* OH-terminated amorphous SiO2 (4.1 OH nm⁻²), tricarbonyl(trimethylenemethane)ruthenium adsorbed on a full inhibitor layer of butanoic acid (bound by nPrCOOH + OH* → C4H7O2* + H2O; 3.4 per nm²), surface cell area 1.45 nm²: transition-state theory on optB88-vdW//r²SCAN+rVV10 (remark: not checked against measurements; one patch of a glass that a learned potential made; the slab has a lower form; with estimated vibrations) Arrhenius parameter E_a of molecular desorption at 250 °C 0.82 eV, common logarithm of k_des in s⁻¹ for the molecularly adsorbed species leaving intact at 150 °C 7.7, common logarithm of k_des in s⁻¹ for the molecularly adsorbed species leaving intact at 250 °C 9.6, common logarithm of k_des in s⁻¹ for the molecularly adsorbed species leaving intact at 350 °C 10.9
* a-Si3N4 surface bearing 4.3 NH2 groups and 4.3 NH groups per nm², tetrakis(dimethylamido)hafnium adsorbed on a full inhibitor layer of dichlorodimethylsilane (bound by SiMe2Cl2 + H* → SiC2H6Cl* + HCl; 2.6 per nm²), surface cell area 1.16 nm²: transition-state theory on ωB97M-V//r²SCAN+rVV10 (remark: not checked against measurements; one patch of a glass that a learned potential made; the slab has a lower form; with estimated vibrations) Arrhenius parameter E_a of molecular desorption at 250 °C 0.77 eV, common logarithm of k_des in s⁻¹ for the molecularly adsorbed species leaving intact at 150 °C 9.9, common logarithm of k_des in s⁻¹ for the molecularly adsorbed species leaving intact at 250 °C 11.7, common logarithm of k_des in s⁻¹ for the molecularly adsorbed species leaving intact at 350 °C 12.9